DFT results

Compound  Symmetry  System  Theory  Remark  Result
Ta3Al5  P4/mmm  -  PW91  doubtful  density of electronic states g(E) within roughly 0.2 eV on either side of the Fermi level 0.417 states/eV per atom
LiAg2H6  P321  -3% biaxial strain in the (10-10) plane  GGA-PBEsol  -  density of electronic states g(E) within roughly 0.2 eV on either side of the Fermi level 0.112 states/eV per atom; energy difference ΔE with respect to the unstrained lattice 4.790 meV atom⁻¹; mean in-plane stress σ$_{∥}$ (positive = tensile) -2.714 GPa